DFT results

Q: What does PET-MAD-S 1.6 (machine-learned potential) give for AlInGa2O6 in P-3m1 (+0.5% biaxial strain in the (0001) plane)?
A: The energy relative to the unstrained structure is 0.718 meV per atom and the ⟨σ_∥⟩ (tension positive) is 2.122 GPa.

Task: estimate the PBE result for MoCo in R-3m (-1.5% equibiaxial strain in (0001)).
Answer: magnetic moment 0.00 Bohr magnetons per atom

Q: What does GFN1-xTB (tight binding) give for tungsten(VI) sulfide in P6/mmm (at 4 GPa)?
A: The volume is 26.4 A^3/atom.

Q: What does r2SCAN give for ZnSnCd2O4 in I4mm (remark: doubtful: it includes the strain energy of another functional's geometry)?
A: The formation energy is -1.07 eV/atom.

Task: estimate the PET-MAD-S 1.6 (machine-learned potential) result for PdAu2In3 in R3m.
Answer: bulk modulus B 81 GPa

Q: What does PBE give for In2GaAlP4 in Pmm2?
A: The lowest q = 0 optical phonon frequency ν_opt (minus sign if imaginary) is 64.36 cm-1.

Q: What does LDA give for paraelectric lithium metaniobate (+1.5% equibiaxial strain in (0001))?
A: The energy relative to the unstrained structure is 3.805 meV per atom and the ⟨σ_∥⟩ (tension positive) is 4.225 GPa.

Q: What does HSE06 give for CuAlF4 in Cmmm?
A: The theoretical smallest direct gap is 2.959 eV.

Task: estimate the SevenNet-l3i5 (machine-learned potential) result for Cu3Al2S6 in R3.
Answer: lowest q = 0 optical phonon frequency ν_opt (minus sign if imaginary) 71.22 cm-1

Task: estimate the GW (G0W0 from PBE) result for Cs2O6IBr in Cm.
Answer: theoretical E_gap 5.20 eV

Task: estimate the PET-OMat-S (machine-learned potential) result for InCrO3 in R3c.
Answer: elastic constant C44 90.04 GPa

Q: What does PBEsol give for half-Heusler TiPtGe in F-43m (+1% biaxial (111) strain at constant perpendicular cell length)?
A: The average nearest-neighbor distance is 2.571 angstrom, the shortest Pt nearest-neighbour distance is 2.571 angstrom and the distance from Pt to its farthest first-shell neighbor is 2.584 angstrom.